Simulation summary

We ran PBEsol on a single Mn adatom on one-layer MoSe2 (remark: the same calculation in r2SCAN+rVV10 missed its lab check on metal adatoms; a closer site of lower spin may have been missed) and found that its E_ads (vs. isolated atom, negative = bound) is -1.099 eV.
When the gas-phase ion-pair formation e⁻ + Co(C2Me2)(CO)2(NO) → Co(C2Me2)(CO)2⁺ + NO⁻ + e⁻ (C2Me2: 2-butyne) is calculated with ωB97M-V//ωB97X-D3(BJ) (remark: not checked against measurements; far from the other functionals; spin-contaminated), the thermochemical threshold at 0 K is 7.23 eV.
When a Cl atom (bonded to Ta, and to Mo of the surface; one of 2 alike) of intact adsorbed TaCl5 on uncovered (110) face of molybdenum (coverage 0.89 × 10¹⁴ cm⁻²) is calculated with RPBE ΔSCF on r2SCAN+rVV10 geometries (remark: not checked against measurements; at best metastable, as a reacted form is lower), the ΔEB(Cl 2p3/2) + Φ(adsorbate-free surface), relative to the average over 5 Cl bonded to Ta in gaseous TaCl5 is -2.50 eV.
When the reaction O-Ti(C5H5)(NMe2)2* + H2O → O-Ti(C5H5)(NMe2)(OH)* + HNMe2 (co-reactant's ligand exchange; following O-H* + TiCp(NMe2)3 → O-Ti(C5H5)(NMe2)2* + HNMe2; the grafted Ti is bonded to one O of the surface) on α-cristobalite SiO2(101) at a hydroxyl coverage of 4.9 nm⁻² (one OH per silanol Si) (periodic cell with a 1.63 nm² cross section) is calculated with transition-state theory on RPBE//r2SCAN+rVV10 (remark: r2SCAN+rVV10 missed its lab check on barriers; a higher saddle may lie on the way; a lower path may exist), the log10 of the pseudo-first-order rate constant (s⁻¹) for reaction of a free site with the gas at 1 Torr and 100 °C is -9.7, the log10 of the pseudo-first-order rate constant (s⁻¹) for reaction of a free site with the gas at 1 Torr and 200 °C is -7.2, the log10 of the pseudo-first-order rate constant (s⁻¹) for reaction of a free site with the gas at 1 Torr and 300 °C is -5.6, the log10 of the pseudo-first-order rate constant (s⁻¹) for reaction of a free site with the gas at 1 Torr and 400 °C is -4.5, the base-10 log of the elementary-step rate constant, in s⁻¹, from the adsorbed initial state at 100 °C is -2.1 and the base-10 log of the elementary-step rate constant, in s⁻¹, from the adsorbed initial state at 200 °C is 1.1.